Simulation summary

Crystal & Space group & System & Theory & Remark & Result \\
\hline
Cs$_{3}$ReO$_{4}$ (cesium rhenium oxide) & Imm2, orthorhombic & As-on-O substitution (5-fold site), doped with 25% arsenic & WC & - & net spin moment of the cell 1 μB; largest spin moment on one atom 0.544 μB \\
Ba3Y4O9 & R3 & Ta substituting for Y (site 4 of 4), 8.33% Ta & PBEsol & - & net spin moment of the cell 2 μB; largest spin moment on one atom 0.077 μB \\
tetragonal silver gallium sulfide & - & Fe-on-Ga substitution, sublattice concentration 1/8 & PBEsol & - & net spin moment of the cell 5.001 μB; largest spin moment on one atom 3.397 μB \\
kagome-staircase nickel orthovanadate & - & Hf-on-vanadium substitution, sublattice concentration 1/4 & r2SCAN & - & net spin moment of the cell 11 μB; largest spin moment on one atom 1.633 μB \\
MnAl$_{5}$ intermetallic & P$\bar{6}$2m, hexagonal & neutral missing Mn atom, 36-atom supercell & r2SCAN & doubtful: the moment doesn't fit the electron count, so bands are partly filled on this k-mesh & net spin moment of the cell 4.312 μB; largest spin moment on one atom 2.713 μB \\
MnWN2 & P63/mmc & Sb substituting for W, 1 in 8 & r²SCAN-L & doubtful & net spin moment of the cell 18.7 μB \\
Rb$_{2}$PdH$_{6}$ (rubidium palladium hydride) & Fm$\bar{3}$m, cubic & Ba-on-Rb substitution, sublattice concentration 1/8 & AM05 & doubtful & net spin moment of the cell 0.001 μB; largest spin moment on one atom 0.000 μB \\
CuI$_{2}$O$_{6}$ & P2$_{1}$/m, monoclinic & neutral missing Cu atom, 36-atom supercell & r²SCAN+D3(BJ) & - & net spin moment of the cell 1 μB; largest spin moment on one atom 0.761 μB \\
post-titanite CaGe$_{2}$O$_{5}$ & - & Mn-on-Ca substitution, sublattice concentration 1/4 & r2SCAN & - & net spin moment of the cell 5 μB; largest spin moment on one atom 4.471 μB \\
orthorhombic Ca$_{3}$Mn$_{2}$O$_{7}$ & Cmc2$_{1}$, orthorhombic & Re-on-Mn substitution, sublattice concentration 1/8 & OFR2 & not the ground state & net spin moment of the cell 22 μB; largest spin moment on one atom 2.960 μB \\
enargite Cu$_{3}$AsS$_{4}$ & - & Fe-on-Cu substitution (site 1 of 2), sublattice concentration 1/12 & r2SCAN & doubtful: the moment doesn't fit the electron count, so bands are partly filled on this k-mesh & net spin moment of the cell 3.137 μB; largest spin moment on one atom 3.178 μB \\
NbSe$_{2}$I$_{2}$ & - & neutral missing Nb atom in a sheet, 30-atom supercell & PBEsol & doubtful & net spin moment of the cell 0.475 μB; largest spin moment on one atom 0.042 μB \\
rutile titanium dioxide & - & Ir-on-Ti substitution, sublattice concentration 1/8 & Hartree-Fock & doubtful: the cell isn't fully relaxed & net spin moment of the cell 1 μB; largest spin moment on one atom 0.742 μB \\
RbSbS$_{2}$ & P$\bar{1}$, triclinic & N-on-S substitution (site 4 of 4), sublattice concentration 1/16 & PBEsol & - & net spin moment of the cell 1 μB; largest spin moment on one atom 0.270 μB \\
MoO3-II & P21/m & Ru substituting for Mo, 1 in 8 & r²SCAN+rVV10 & - & net spin moment of the cell 2 μB \\
wurtzite InN & P63mc & Re substituting for In, 1 in 24 & r2SCAN & doubtful: the moment doesn't fit the electron count, so bands are partly filled on this k-mesh & net spin moment of the cell 2.249 μB; largest spin moment on one atom 0.897 μB \\